Computed values

[RPBE] Cu4Ge2Y [P42/mnm], (2 1 1)-oriented surface: DFT-RPBE adsorption energy E_ads of H = -0.21 eV, RPBE adsorption energy of OH = -0.86 eV, RPBE adsorption energy difference ΔE_H − ΔE_OH = 0.65 eV
[RPBE] Ag3AlMg4 [Im-3m], (1 1 0)-oriented surface: DFT-RPBE adsorption energy E_ads of H = -0.02 eV
[RPBE] FO4Ti3 [C2/m], (0 0 1)-oriented surface, slab: large: DFT-RPBE adsorption energy E_ads of H = -0.376 eV
[RPBE] C8F8 [I41/a], (100) surface: DFT-RPBE adsorption energy E_ads of H = 0.99 eV
[RPBE] Cu2GeSTe3Zn [Cm], (0 1 0)-oriented surface: DFT-RPBE adsorption energy E_ads of H = 0.52 eV
[RPBE] Rh3Te4 [C2/m], (2 0 -1)-oriented surface: DFT-RPBE adsorption energy E_ads of H = 0.24 eV, RPBE adsorption energy of OOH = 4.098 eV, RPBE adsorption energy difference ΔE_H − ΔE_OOH = -3.86 eV
[RPBE] CoEr2Ga3 [P63/mmc], (10-11)-oriented surface: DFT-RPBE adsorption energy E_ads of H = -0.60 eV
[RPBE] CN2Ta6 [P-31m]: DFT-RPBE adsorption energy E_ads of H = -1.15 eV
[RPBE] Ba8Nb7O24 [P3m1], (0001) surface: DFT-RPBE adsorption energy E_ads of H = 0.577 eV
[RPBE] Ca2InP3Pt7 [I-4m2], (1 1 6)-oriented surface: DFT-RPBE adsorption energy E_ads of H = -0.42 eV, RPBE adsorption energy of CH3 = 0.53 eV, RPBE adsorption energy difference ΔE_H − ΔE_CH3 = -0.95 eV
[RPBE] post-perovskite calcium iridate, (1 3 0)-oriented surface: DFT-RPBE adsorption energy E_ads of H = -0.72 eV
[RPBE] anhydrite II (calcium sulphate), (1 0 0)-oriented surface (remark: relaxed again to a volume 12% larger than its try's): DFT-RPBE adsorption energy E_ads of H = 1.62 eV
[RPBE] CaIn2Pd [Cmcm], (0 1 0)-oriented surface: DFT-RPBE adsorption energy E_ads of H = 0.10 eV
[RPBE] CaPtSi3 [I4mm], (1 0 0)-oriented surface: DFT-RPBE adsorption energy E_ads of H = -0.25 eV
[RPBE] half-Heusler IrSnTi, (1 1 1)-oriented surface: DFT-RPBE adsorption energy E_ads of H = -0.74 eV, RPBE adsorption energy of CO = -2.109 eV, RPBE adsorption energy difference ΔE_H − ΔE_CO = 1.36 eV
[RPBE] Nb2W5 [R-3m]: DFT-RPBE adsorption energy E_ads of H = -0.84 eV, RPBE adsorption energy of OH = -1.34 eV, RPBE adsorption energy difference ΔE_H − ΔE_OH = 0.50 eV
[RPBE] Cu4Pr3Sn4 [Immm], (0 1 1)-oriented surface: DFT-RPBE adsorption energy E_ads of H = -0.049 eV
[RPBE] AlSr2Zn [R3m], (0001)-oriented surface: DFT-RPBE adsorption energy E_ads of H = -0.42 eV, RPBE adsorption energy of NH2 = -0.74 eV, RPBE adsorption energy difference ΔE_H − ΔE_NH2 = 0.32 eV
[RPBE] AsPd2Sn [P21/c], (2 1 0)-oriented surface: DFT-RPBE adsorption energy E_ads of H = 0.28 eV
[RPBE] Ga3IrSr [I4mm], (0 0 1)-oriented surface: DFT-RPBE adsorption energy E_ads of H = -0.06 eV
[RPBE] Ag2Au5 [C2/c], (2 0 1)-oriented surface: DFT-RPBE adsorption energy E_ads of H = 0.268 eV, RPBE adsorption energy of CO = -0.06 eV, RPBE adsorption energy difference ΔE_H − ΔE_CO = 0.32 eV
[RPBE] GeIr3 [I4/mcm], (1 0 1)-oriented surface: DFT-RPBE adsorption energy E_ads of H = -0.42 eV, RPBE adsorption energy of OH = 0.38 eV, RPBE adsorption energy difference ΔE_H − ΔE_OH = -0.80 eV
[RPBE] AsCu3Te4 [I-42m] (remark: relaxed again to a volume 9% larger than its try's): DFT-RPBE adsorption energy E_ads of H = -0.10 eV
[RPBE] iron monoaluminide (FeAl) [P4/mmm], (1 0 1)-oriented surface, slab: large: DFT-RPBE adsorption energy E_ads of H = -0.417 eV